- O dangling bond (backed by two Hf) near the interface of amorphous HfO₂ on monolayer MoS₂, 1.2 Å into the amorphous HfO2 from interface 1, total charge 0, reaction: O-H + H′2 → O-H′ + HH′: HSE06+D3(BJ) (remark: one path at one site in one model; not checked against measurements) initial-state energy relative to the isolated neutral passivated site and gas-phase H₂ -0.07 eV, TS energy vs. isolated neutral passivated site + H₂(g) 1.19 eV, energy of the final configuration relative to an isolated uncharged passivated centre and one H₂ molecule in vacuum -0.07 eV
- bare NiSi(010), in the setting Pnma, whose b is the shortest axis, surface Si atom (bonded to 4 Ni and Si, and to C of the adsorbate; level with the adsorbate-free surface's top heavy atom) beside intact adsorbed RuCp2, coverage 0.89 per nm²: r2SCAN ΔSCF on r2SCAN+rVV10 geometries (remark: its lab check passed, but had no case like this; the thin slab distorts; the surface is metastable, as it has a lower form; partly dissociated, with a bond stretched by over 18%) Si 2p3/2 core-level binding energy relative to EF (calibrated against one experimental peak) 99.46 eV, ΔEB(Si 2p3/2) relative to the substrate line -0.11 eV, Si 2p3/2 core-level shift excluding final-state screening, relative to the same line of the substrate -0.05 eV, relaxation contribution to the Si 2p3/2 chemical shift with respect to the substrate peak -0.06 eV
- initially bare tetragonal SrTiO3(001), SrO-ended, after adsorbing 14.9 HF per nm², 1.21 nm² cell: r2SCAN+rVV10 (remark: a rebuilt layer, which a real surface needn't reach; from a provisional projection) avg. ICOHP(O–Sr) before modification (intact back bonds, lifted surface O bound to 2 added H) -0.74 eV, bond-averaged ICOHP after modification between a lifted surface O bound to 2 added H and the Sr neighbours to which it is still back-bonded -0.83 eV
- a single Ge adatom on monolayer h-BN: transition-state theory on HSE06//r2SCAN+rVV10 with r2SCAN+rVV10's prefactor (remark: the same calculation in r2SCAN+rVV10 missed its lab check on barriers) jump rate per path along the easiest diffusion direction at 25 °C 9e+07 s⁻¹, jump rate per path along the easiest diffusion direction at 100 °C 8.2e+08 s⁻¹, jump rate per path along the easiest diffusion direction at 250 °C 1e+10 s⁻¹, jump rate per path along the easiest diffusion direction at 400 °C 4.2e+10 s⁻¹
- GaAs (#216), Ga-site Zn at the Ga core of the 90° Lomer dislocation, Burgers vector 1/2⟨110⟩, line along ⟨110⟩, glide plane (001), core structure: 5/7 ring, one defect per 16.0 Å of line: r2SCAN meta-GGA (remark: this method missed its lab check in Si; may be much too strong, as the cell's other dislocations add to the shear; the clean dislocation would itself be charged; includes the potential of a charged line, which depends on the cell; the crystal between the cell's cores is strongly sheared) binding energy to the dislocation in charge state -1 (positive = attractive) 0.07 eV
- monoclinic HfO2 (P21/c), In on Hf's site next to Nb on Hf's site, in its lowest form at each charge: DD-r2SCAN (remark: not checked against measurements) (0/1+) thermodynamic transition level above the valence band edge 0.89 eV, ∂(ε(+1/0) − E_VBM)/∂P 0 meV/GPa, ∂(E_CBM − ε(+1/0))/∂P 8 meV/GPa
- perovskite BaZrO₃ with 2 substitutional In_Zr and 1 V_O in 8 formula units, energetically lowest arrangement found, zero-stress geometry, Pmm2, pseudocubic a ≤ b ≤ c (a shortest, c longest): DFT-LDA (remark: the same calculation in r2SCAN+rVV10 missed its lab check; the cell is polar, so this may be a frozen ferroelectric's response) a-axis soft-mode frequency 117 cm-1, b-axis soft-mode frequency 100 cm-1, frequency of the soft mode polarized along c 107 cm-1, Δε_soft/ε_ion along a 0.22, soft-mode fraction of the ionic dielectric constant along b 0.28, ratio of the soft-mode dielectric strength to the ionic permittivity along c 0.13
- clean (111) surface of palladium, surface Pd atom (bonded to 9 Pd, and to 2 C of the adsorbate; 0.1 Å above the adsorbate-free surface's top heavy atom) beside intact adsorbed acetylacetone (enol), surface coverage 0.95 nm⁻²: r2SCAN on r2SCAN+rVV10 geometries ground-state QTAIM charge of Pd 0.06 e, Bader charge on Pd in the core-hole state, including the charge of the hole 0.23 e